Calculated properties

We ran DFT (r2SCAN) on Ti2CuAl in Cmmm (at a pressure of 2 GPa) and found that its average volume per atom is 14.9 Å³ per atom.
We ran MACE-MPA-0 (machine-learned potential) on ZrTi3N4 in C2/m (+2% biaxial strain in the (010) plane) and found that its average volume per atom is 10.6 Å³ per atom.
We ran DFT (PBE) on Hg2Ca2AsSb in P4mm and found that its average volume per atom is 32.3 Å³ per atom.
When LiBSe2 in P3m1 is calculated with DFT (PBE), the average volume per atom is 18.6 Å³ per atom.